Relaxed structures from a DFT study of EtCp adsorbed on Ni/Si-terminated NiSi(111) precovered with 1.9 (EtCp) per nm²

They can include metastable forms and reference structures, such as a clean host or a free molecule. Learned potentials proposed many of the starting structures, and made any amorphous part.

A slab (C28H36Ni56Si64), relaxed in rev-vdW-DF2 with the first 68 atoms held:
184
Lattice="12.7812 0 0 -2.3901 12.0786 0 0 0 27.5" pbc="T T F"
Si 12.391 1.375 6
Si 5.402 4.395 6
Si 11.195 7.415 6
Si 4.207 10.434 6
Ni 7.761 0.351 6.214
Ni 0.773 3.371 6.214
Ni 6.566 6.391 6.214
Ni -0.422 9.41 6.214
Si 2.795 2.331 6.349
Si 8.588 5.351 6.349
Si 1.6 8.37 6.349
Si 7.393 11.39 6.349
Si 8.068 2.721 6.425
Si 1.08 5.741 6.425
Si 6.873 8.76 6.425
Si -0.115 11.78 6.425
Ni 10.09 1.681 6.56
Ni 3.102 4.701 6.56
Ni 8.895 7.721 6.56
Ni 1.907 10.74 6.56
Si 5.46 0.657 6.774
Si 11.253 3.677 6.774
Si 4.265 6.697 6.774
Si 10.058 9.716 6.774
Ni 4.741 2.824 7.511
Ni 10.534 5.844 7.511
Ni 3.546 8.863 7.511
Ni 9.339 11.883 7.511
Ni 1.213 1.257 7.78
Ni 7.007 4.277 7.78
Ni 0.018 7.296 7.78
Ni 5.811 10.316 7.78
Si 7.483 0.404 8.517
Si 0.494 3.424 8.517
Si 6.288 6.443 8.517
Si -0.701 9.463 8.517
Ni 8.646 2.4 8.731
Ni 1.658 5.42 8.731
Ni 7.451 8.439 8.731
Ni 0.463 11.459 8.731
Si 10.668 1.36 8.866
Si 3.16 1.75 8.942
Si 3.68 4.379 8.866
Si 8.953 4.77 8.942
Si 9.473 7.399 8.866
Si 1.965 7.789 8.942
Si 2.485 10.419 8.866
Si 7.758 10.809 8.942
Ni 5.182 0.71 9.077
Ni 10.975 3.73 9.077
Ni 3.987 6.749 9.077
Ni 9.78 9.769 9.077
Si 6.345 2.706 9.291
Si -0.643 5.725 9.291
Si 5.15 8.745 9.291
Si -1.838 11.765 9.291
Ni -0.167 1.853 10.028
Ni 5.627 4.873 10.028
Ni -1.362 7.892 10.028
Ni 4.432 10.912 10.028
Ni 9.087 0.286 10.296
Ni 2.099 3.305 10.296
Ni 7.892 6.325 10.296
Ni 0.903 9.345 10.296
Si 8.368 2.453 11.033
Si 1.38 5.472 11.033
Si 7.173 8.492 11.033
Si 0.185 11.512 11.033
Ni 3.745 1.45 11.267
Ni 9.538 4.47 11.267
Ni 2.55 7.49 11.267
Ni 8.343 10.509 11.267
Si 5.737 0.365 11.419
Si 11.531 3.384 11.419
Si 4.543 6.404 11.419
Si 10.336 9.424 11.419
Si 11.042 0.768 11.452
Si 4.054 3.787 11.452
Si 9.847 6.807 11.451
Si 2.859 9.826 11.452
Ni 6.082 2.718 11.575
Ni -0.906 5.737 11.575
Ni 4.887 8.757 11.575
Ni -2.101 11.777 11.575
Si 1.472 1.712 11.736
Si 7.265 4.732 11.735
Si 0.276 7.751 11.735
Si 6.07 10.771 11.735
Ni 7.639 0.874 12.601
Ni 0.651 3.894 12.601
Ni 6.444 6.913 12.601
Ni -0.544 9.933 12.601
Ni 9.931 2.311 12.811
Ni 2.943 5.331 12.811
Ni 8.736 8.351 12.811
Ni 1.748 11.37 12.811
Ni 11.576 0.34 13.66
Si 3.389 1.345 13.659
Ni 4.588 3.36 13.66
Si 9.182 4.364 13.658
Ni 10.381 6.38 13.66
Si 2.194 7.384 13.658
Ni 3.393 9.399 13.66
Si 7.987 10.403 13.658
Ni 1.079 1.672 13.881
Ni 6.872 4.692 13.88
Ni -0.116 7.712 13.881
Ni 5.676 10.731 13.88
Si 6.771 2.493 14.02
Si 11.821 2.651 14.036
Si -0.218 5.513 14.02
Si 4.833 5.67 14.036
Si 5.576 8.532 14.02
Si 10.626 8.69 14.036
Si -1.412 11.552 14.02
Si 3.638 11.71 14.037
Si 9.33 0.629 14.23
Si 2.342 3.649 14.23
Si 8.135 6.668 14.23
Si 1.147 9.688 14.23
C 7.117 1.64 15.735
C 0.128 4.66 15.734
C 5.922 7.679 15.735
C -1.066 10.699 15.735
C 6.202 0.387 15.831
C 11.996 3.407 15.831
C 5.007 6.426 15.831
C 10.8 9.446 15.831
C 8.559 1.094 15.961
C 1.571 4.115 15.96
C 7.364 7.133 15.961
C 0.376 10.153 15.961
H 5.218 0.603 16.278
H 11.012 3.622 16.278
H 4.023 6.642 16.278
H 9.817 9.662 16.278
H 9.205 1.817 16.486
H 6.867 2.361 16.535
H 2.216 4.839 16.485
H -0.122 5.381 16.535
H 8.01 7.856 16.486
H 5.672 8.4 16.536
H 1.022 10.877 16.486
H -1.315 11.42 16.535
H 3.257 1.876 16.601
C 0.058 2.421 16.587
H 9.048 4.89 16.598
C 5.85 5.44 16.587
H 2.061 7.912 16.599
C -1.137 8.46 16.587
H 7.853 10.929 16.599
C 4.655 11.479 16.588
C 1.351 2.815 16.694
C 7.143 5.832 16.694
C 0.156 8.853 16.694
C 5.948 11.872 16.694
H 12.453 1.468 16.959
H 5.463 4.487 16.959
H 11.257 7.507 16.958
H 4.268 10.527 16.959
C 2.471 2.077 17.357
C 8.262 5.093 17.355
C 1.275 8.113 17.355
C 7.067 11.132 17.355
H 2.111 1.097 17.711
H 7.901 4.112 17.709
H 0.914 7.133 17.708
H 6.705 10.153 17.71
H 10.485 0.801 18.186
H 3.493 3.827 18.188
H 9.289 6.839 18.187
H 2.3 9.861 18.188
C 3.102 2.854 18.521
C 8.896 5.867 18.519
C 1.907 8.888 18.52
C 7.701 11.908 18.519
H 3.938 2.288 18.957
H 9.731 5.299 18.955
H 2.743 8.321 18.956
H 8.537 11.34 18.955
H 9.354 0.02 19.313
H 2.363 3.043 19.314
H 8.158 6.057 19.313
H 1.169 9.077 19.313

A slab (C28H36Ni56Si64), relaxed in rev-vdW-DF2 with the first 68 atoms held:
184
Lattice="12.7812 0 0 -2.3901 12.0786 0 0 0 27.5" pbc="T T F"
Si 12.391 1.375 6
Si 5.402 4.395 6
Si 11.195 7.415 6
Si 4.207 10.434 6
Ni 7.761 0.351 6.214
Ni 0.773 3.371 6.214
Ni 6.566 6.391 6.214
Ni -0.422 9.41 6.214
Si 2.795 2.331 6.349
Si 8.588 5.351 6.349
Si 1.6 8.37 6.349
Si 7.393 11.39 6.349
Si 8.068 2.721 6.425
Si 1.08 5.741 6.425
Si 6.873 8.76 6.425
Si -0.115 11.78 6.425
Ni 10.09 1.681 6.56
Ni 3.102 4.701 6.56
Ni 8.895 7.721 6.56
Ni 1.907 10.74 6.56
Si 5.46 0.657 6.774
Si 11.253 3.677 6.774
Si 4.265 6.697 6.774
Si 10.058 9.716 6.774
Ni 4.741 2.824 7.511
Ni 10.534 5.844 7.511
Ni 3.546 8.863 7.511
Ni 9.339 11.883 7.511
Ni 1.213 1.257 7.78
Ni 7.007 4.277 7.78
Ni 0.018 7.296 7.78
Ni 5.811 10.316 7.78
Si 7.483 0.404 8.517
Si 0.494 3.424 8.517
Si 6.288 6.443 8.517
Si -0.701 9.463 8.517
Ni 8.646 2.4 8.731
Ni 1.658 5.42 8.731
Ni 7.451 8.439 8.731
Ni 0.463 11.459 8.731
Si 10.668 1.36 8.866
Si 3.16 1.75 8.942
Si 3.68 4.379 8.866
Si 8.953 4.77 8.942
Si 9.473 7.399 8.866
Si 1.965 7.789 8.942
Si 2.485 10.419 8.866
Si 7.758 10.809 8.942
Ni 5.182 0.71 9.077
Ni 10.975 3.73 9.077
Ni 3.987 6.749 9.077
Ni 9.78 9.769 9.077
Si 6.345 2.706 9.291
Si -0.643 5.725 9.291
Si 5.15 8.745 9.291
Si -1.838 11.765 9.291
Ni -0.167 1.853 10.028
Ni 5.627 4.873 10.028
Ni -1.362 7.892 10.028
Ni 4.432 10.912 10.028
Ni 9.087 0.286 10.296
Ni 2.099 3.305 10.296
Ni 7.892 6.325 10.296
Ni 0.903 9.345 10.296
Si 8.368 2.453 11.033
Si 1.38 5.472 11.033
Si 7.173 8.492 11.033
Si 0.185 11.512 11.033
Ni 3.745 1.45 11.266
Ni 9.536 4.47 11.266
Ni 2.552 7.489 11.268
Ni 8.344 10.508 11.271
Si 5.735 0.361 11.423
Si 11.041 0.768 11.448
Si 11.528 3.384 11.419
Si 4.543 6.403 11.421
Si 10.335 9.419 11.427
Si 4.054 3.787 11.451
Si 9.845 6.808 11.456
Si 2.859 9.825 11.453
Ni 6.081 2.716 11.574
Ni -0.907 5.739 11.577
Ni 4.887 8.757 11.576
Ni -2.103 11.774 11.573
Si 1.472 1.71 11.733
Si 7.263 4.732 11.735
Si 0.279 7.75 11.726
Si 6.07 10.77 11.733
Ni 7.638 0.871 12.598
Ni 0.651 3.89 12.595
Ni 6.445 6.913 12.602
Ni -0.543 9.93 12.595
Ni 9.927 2.307 12.811
Ni 2.942 5.329 12.811
Ni 8.743 8.354 12.822
Ni 1.745 11.363 12.815
Ni 11.569 0.337 13.653
Si 3.386 1.341 13.657
Ni 4.586 3.357 13.659
Si 9.18 4.362 13.657
Ni 10.379 6.378 13.666
Si 2.187 7.379 13.664
Ni 3.387 9.395 13.662
Si 7.983 10.4 13.663
Ni 1.077 1.672 13.877
Ni 6.87 4.691 13.881
Ni -0.12 7.706 13.865
Ni 5.671 10.726 13.876
Si 6.772 2.492 14.016
Si 11.817 2.642 14.031
Si -0.223 5.51 14.011
Si 4.831 5.667 14.037
Si 5.572 8.529 14.022
Si -1.42 11.551 14.002
Si 3.634 11.705 14.039
Si 10.632 8.677 14.074
Si 9.324 0.622 14.232
Si 2.339 3.648 14.23
Si 8.134 6.668 14.233
Si 1.134 9.676 14.238
C 7.113 1.64 15.731
C 0.117 4.653 15.72
C 5.919 7.676 15.736
C -1.073 10.723 15.723
C 6.192 0.392 15.831
C 11.989 3.398 15.822
C 5.004 6.423 15.831
C 10.807 9.466 15.861
C 8.552 1.087 15.961
C 1.561 4.119 15.957
C 7.361 7.131 15.963
C 0.37 10.191 15.96
H 5.206 0.617 16.268
H 11.005 3.613 16.27
H 4.02 6.639 16.278
H 9.815 9.697 16.284
H 1.024 10.939 16.443
H 9.199 1.81 16.485
H 6.866 2.364 16.53
H 2.2 4.848 16.482
H -0.145 5.378 16.51
H 8.006 7.854 16.489
H 5.668 8.396 16.537
H -1.322 11.459 16.51
H 3.258 1.894 16.617
C 0.055 2.419 16.585
H 9.046 4.889 16.596
C 5.848 5.436 16.587
H 7.82 10.9 16.605
C 4.635 11.488 16.602
C 1.345 2.821 16.696
C 7.141 5.829 16.695
H 1.975 7.862 16.734
C -1.134 8.538 16.696
C 5.931 11.871 16.704
C 0.152 8.95 16.787
H 12.453 1.467 16.961
H 5.461 4.483 16.957
H 4.237 10.543 16.984
H 11.252 7.618 17.133
C 2.466 2.095 17.368
C 8.261 5.09 17.354
C 7.046 11.127 17.367
C 1.301 8.306 17.498
H 2.111 1.114 17.727
H 7.901 4.109 17.708
H 6.674 10.158 17.74
H 1.905 9.107 17.965
H 0.384 6.417 18.111
H 10.5 0.792 18.158
H 3.473 3.857 18.192
H 9.286 6.838 18.183
C 3.085 2.885 18.53
C 8.898 5.864 18.517
C 0.934 7.262 18.549
C 7.705 11.91 18.511
H 9.737 5.298 18.947
H 8.537 11.336 18.945
H 3.921 2.328 18.977
H 1.838 6.855 19.026
H 9.371 0.046 19.31
H 2.339 3.076 19.316
H 8.163 6.051 19.314
H 0.302 7.7 19.335
